DFT results

Pr3HoO6 [Ia-3] | HSE06 (remark: 4f levels left out) | computed band gap: 4.74 eV
Li3NiSb4O12 [#1] | r2SCAN | formation energy from the elements: -1.67 eV atom⁻¹
Na2PtTe2 [Cmc21] | r2SCAN+rVV10 | formation energy from the elements: -0.79 eV atom⁻¹
hafnium tantalum nitride (HfTa3N6) [#11] | r2SCAN | formation energy from the elements: -1.38 eV atom⁻¹
HfTiC [C2/m], dilute Pb solute | r2SCAN | dilute heat of solution of Pb: 3.35 eV | enthalpy of solution of Pb at saturation: 4.00 eV | relaxation volume of the Pb solute: 6.2 Å^3
BaNi2Ge2 [I4/mmm], (001) surface, sites: 1 | RPA, on RPBE's structures | hydrogen adsorption energy in the random phase approximation: -0.01 eV | sulfur adsorption energy in the random phase approximation: -1.88 eV | RPA adsorption energy of H relative to that of S: 1.87 eV
ordered GeTe0.5Se0.5 [#26] | r2SCAN+D4 | interlayer sliding barrier: 4.00 meV/Å² | interlayer sliding barrier (at the harder gap if there are two): 4.00 meV/Å²
ordered Sc0.125Al0.875N [#8] | r2SCAN | donor level depth EC − ED (hydrogenic model): 61.2 meV | aB* of a hydrogen-like donor: 13.1 Å | static dielectric constant for point-charge screening: 8.9
MgTa2N4 [Cmcm] | HSE06 | computed Eg^dir: 1.91 eV | bandgap calculated with spin–orbit coupling (SOC): 1.32 eV | mass per unit volume: 9.50 g/cm³ | formation energy with respect to competing phases: 100 meV atom⁻¹
intermetallic BaGa3Sn [#107] | r2SCAN+rVV10 | mass per unit volume: 6.30 g/cm³ | formation energy with respect to competing phases: 13 meV atom⁻¹ | E_coh: 3.45 eV atom⁻¹ | density of states at the Fermi level: 0.23 per eV per atom
zirconium zinc sulfide (Zr4Zn2S) [#227] | r2SCAN (remark: the magnetic order is undecided) | maximum on-site magnetic moment: 0.15 μ_B | magnetization: 0.11 T | magnitude of the spin polarization at the Fermi level: 17 % | min(E_non-FM) − EFM: 0.0 meV per magnetic atom
Rb3PS4 (rubidium tetrathiophosphate) [#62], (011) facet | r2SCAN+rVV10 | γ_surf: 0.32 J m-2